{"formula": "PdHfGe", "sg": "No. 186", "case": "point defect In_Ge, site fraction 1/12", "xc": "r2SCAN meta-GGA", "D(E) averaged from about 0.4 eV below to about 0.4 eV above EF [states/eV per atom]": 0.178}
{"formula": "Al3Cu4Ag", "sg": "No. 51", "case": "point defect B_i⁰, periodic cell with 32 atoms", "xc": "OFR2", "D(E) averaged from about 0.4 eV below to about 0.4 eV above EF [states/eV per atom]": 0.220}
{"formula": "Cd3Mg3S2Te4", "sg": "No. 1", "case": "point defect Te_Cd⁰ (site 1 of 3), 36-atom supercell, referenced to the pure elements", "xc": "DFT-LDA", "remark": "doubtful: it includes the strain energy of another functional's geometry", "formation energy [eV]": 2.11}
{"formula": "ordered CdS0.4Te0.6(100)", "sg": "No. 44", "case": "thickness t = 6.6 Å", "xc": "HISS", "calculated bandgap [eV]": 2.74}
{"formula": "MoSi7C8", "sg": "No. 119", "case": "point defect B_Si (site 1 of 2), site fraction 1/14", "xc": "PBEsol+DMFT", "largest long-lived d-shell local moment in the paramagnetic state [μB]": 0.928, "largest instantaneous d-electron local moment [μB]": 1.919}
{"formula": "Th2S2SeH2", "case": "point defect Te_Se in a sheet, site fraction 1/4", "xc": "r2SCAN meta-GGA", "E_vac − E_VBM [eV]": 7.41}
{"formula": "Al5CuNi2", "sg": "No. 160", "case": "point defect v_Ni⁰ (12-fold site), periodic cell with 32 atoms", "xc": "DFT (PBEsol)", "D(E) averaged from about 0.4 eV below to about 0.4 eV above EF [states/eV per atom]": 0.417}
{"formula": "ordered Cs0.5Na0.5Mg0.25Cd0.75Sb", "sg": "No. 8", "xc": "r2SCAN meta-GGA", "enthalpy of mixing ΔH_mix from the P-3m1 end members CsNaCd2Sb2 and CsNaMg2Sb2 [meV/atom]": -1.378}
{"formula": "Ca4Sr8Ba", "case": "(100) thin film, ~7 Å thick, indexed on the ordered crystal's axes, outermost Ca replaced by Eu", "xc": "DFT (PBEsol)", "average nearest-neighbor distance [angstrom]": 3.964, "out-of-plane distance between the outermost atoms [angstrom]": 6.929, "nearest-neighbour distance from a substitution site to the rest of the slab [angstrom]": 4.011}
{"formula": "VMoSe2Te2", "sg": "No. 156", "case": "point defect Sb_Mo, site fraction 1/4", "xc": "r2SCAN+rVV10", "D(E) averaged from about 0.4 eV below to about 0.4 eV above EF [states/eV per atom]": 0.413, "DOS spin polarization near EF [%]": 20.72, "net spin magnetization integrated over the cell [μB]": 5.679, "maximum local spin moment [μB]": 1.269}
{"formula": "InSbSe3", "case": "2D sheet", "xc": "r2SCAN meta-GGA", "conduction band minimum below the vacuum level [eV]": 4.73}
{"formula": "Ni3La2(110)", "sg": "No. 64", "case": "thickness t = 4.4 Å", "xc": "DFT (PBEsol)", "surface energy [J/m²]": 1.00}
{"formula": "AuPtCa2", "sg": "No. 38", "case": "point defect Pt_Au⁰, 24-atom supercell, referenced to the pure elements", "xc": "r2SCAN meta-GGA", "formation energy [eV]": -0.24}
{"formula": "ordered W0.5Mo0.5S2", "sg": "No. 8", "case": "point defect Sc_Mo (site 1 of 2), site fraction 1/6", "xc": "DFT (PBEsol)", "remark": "doubtful", "net spin magnetization integrated over the cell [μB]": 0.250, "maximum local spin moment [μB]": 0.092}
{"formula": "PdPt4Ru", "sg": "No. 123", "xc": "r2SCAN meta-GGA", "unit-cell edge length a [angstrom]": 2.748, "lattice parameter c [angstrom]": 11.84}
{"formula": "L10 AlMn", "case": "point defect Ga_Al, site fraction 1/16", "xc": "PBEsol+DMFT", "largest long-lived d-shell local moment in the paramagnetic state [μB]": 2.507, "largest instantaneous d-electron local moment [μB]": 2.930}
{"formula": "AlIn2Ga5As7Sb", "sg": "Pm", "xc": "MACE-MPA-0+D3(BJ) (machine-learned potential)", "Hill shear modulus [GPa]": 25.96, "E_Hill [GPa]": 68.42, "Γ-point frequency of the computational cell's topmost phonon branch [cm^-1]": 342.4, "enthalpy of mixing ΔH_mix from the Pm end members In3Ga5As7Sb and Al3Ga5As7Sb [meV/atom]": 6.507, "VRH Poisson's ratio": 0.318, "HV (empirical estimate) [GPa]": 3.920}
{"formula": "ordered Y2AgIn0.5Ga0.5(11-20)", "sg": "No. 166", "case": "thickness t = 10.2 Å", "xc": "DFT (PBEsol)", "surface energy [J/m²]": 1.11}
{"formula": "Ti6NbZrSi8", "sg": "No. 10", "case": "point defect v_Ti⁰ (site 4 of 4), 32-atom supercell, referenced to the pure elements", "xc": "HSE06 hybrid DFT", "remark": "doubtful: it includes the strain energy of another functional's geometry", "formation energy [eV]": 2.05}
{"formula": "PdPt3Sr2Si4", "sg": "No. 115", "case": "point defect Sr_Pt⁰ (4-fold site), 30-atom supercell, referenced to the pure elements", "xc": "HSE06 hybrid DFT", "remark": "doubtful: it includes the strain energy of another functional's geometry", "formation energy [eV]": 3.45}
{"formula": "WCaO4(010)", "sg": "No. 13", "case": "thickness t = 11.5 Å", "xc": "r2SCAN meta-GGA", "E_vac − E_VBM [eV]": 7.73}
{"formula": "Al3CuNi2Y3(10-10)", "sg": "No. 189", "case": "thickness t = 6.0 Å", "xc": "r2SCAN meta-GGA", "surface energy [J/m²]": 1.57}
{"formula": "InSbS2Se", "sg": "No. 11", "xc": "r2SCAN+D3(BJ)", "calculated lowest direct bandgap [eV]": 1.574}
{"formula": "Nb5Se4", "sg": "I4/m", "xc": "PBEsol+DMFT", "largest long-lived d-shell local moment in the paramagnetic state [μB]": 0.099, "largest instantaneous d-electron local moment [μB]": 1.706, "quasi-particle mass in units of the bare band mass": 1.115}
{"formula": "ordered CdSe0.6Te0.4", "sg": "No. 119", "xc": "r2SCAN meta-GGA", "unit-cell edge length a [angstrom]": 4.467, "lattice parameter c [angstrom]": 31.38}
{"formula": "Cu5Ag2(100)", "sg": "No. 139", "case": "thickness t = 6.9 Å", "xc": "r2SCAN meta-GGA", "WF [eV]": 4.21}
{"formula": "Pb2SnCd3As3Sb3", "sg": "No. 8", "xc": "DFT (PBEsol)", "longitudinal sound velocity vl (polycrystalline) [km s⁻¹]": 3.110, "polycrystalline transverse sound velocity [km s⁻¹]": 1.493, "ΘD (elastic) [K]": 157.9}
{"formula": "InGa3AsSb3", "sg": "R3m", "case": "(11-20) surface, 6.5 Å film", "xc": "DFT (PBEsol)", "conduction band minimum below the vacuum level [eV]": 4.66}
{"formula": "KNaTeBr6", "sg": "P312", "case": "neutral Br vacancy, 27-atom cell", "xc": "DD-RSH-CAM", "calculated HOMO-LUMO gap [eV]": 3.062, "net spin magnetization integrated over the cell [μB]": 1, "maximum local spin moment [μB]": 0.519}
{"formula": "CuBaSi2P3", "sg": "No. 11", "case": "point defect Sr_Ba, site fraction 1/6", "xc": "PET-OMat-S+D3(BJ) (machine-learned potential)", "energy of substitution [eV]": 0.24}
{"formula": "Mn2CoNi", "sg": "I-4m2", "case": "(100) surface, 3.5 Å film", "xc": "DFT (PBEsol)", "average nearest-neighbor distance [angstrom]": 2.350, "extent of the slab's atomic coordinates along the surface normal [angstrom]": 2.515, "minimum interatomic distance [angstrom]": 2.222}
{"formula": "Pd14MnW", "sg": "No. 123", "case": "point defect W_Pd⁰ (site 3 of 5), 32-atom supercell, referenced to the pure elements", "xc": "SevenNet-0 (machine-learned potential)", "formation energy [eV]": -0.36}